formula  space group  system  theory  calculated widest gap near the Fermi level [eV]  calculated gap between filled and empty levels [eV]  measured
ordered W₀.₅Mo₀.₅Se₁.₅Te₀.₅  Imm2, no. 44  -  hybrid DFT (HSE06)  1.126  1.126  -
CdInGaSe4  I-4  neutral In-on-Cd antisite, 35-atom cell  DFT (r2SCAN)  1.512  0.000  -
high-temperature tetragonal niobium oxyphosphate  -  hafnium substitutional on niobium (HfNb), 1/4 substitution  hybrid DFT (HSE06)  4.490  0.000  -
tin disulfide  Fd-3m, no. 227  neutral sulfur vacancy defect (VS), 24 atoms/cell  RPBE  0.563  0.563  undoped SnS2 (CdI2 type, P-3m1): band gap 2.22 eV (single crystal, 300 K, indirect, allowed transitions, optical absorption)
silicon phosphide  -  arsenic substitutional on phosphorus (AsP) (site 3 of 3) in a sheet, 1/18 substitution  PBE0@PBE  3.297  3.297  -
Zn2PI  -  sheet  hybrid DFT (HSE06)  2.039  2.039  -
ordered Ge₀.₅Si₂.₅N₄  Pm, no. 6  carbon substitutional on nitrogen (CN) (site 6 of 8), 1/16 substitution  DFT (PBEsol)  2.763  0.291  -
ordered Ge₁.₅Si₁.₅N₄  P-6, no. 174  neutral nitrogen vacancy defect (VN) (next to 3 Si), 28 atoms/cell  r²SCAN+rVV10  2.311  0.000  -